Mo at the Σ5 (310)[001] symmetric tilt grain boundary in bcc W, substituting for W, 1.26 solute atoms per nm² by r2SCAN => shortest Mo-W distance 2.55 Å, Bader charge of the Mo solute 0.15 e, expansion normal to the boundary, relative to the clean one -0.01 Å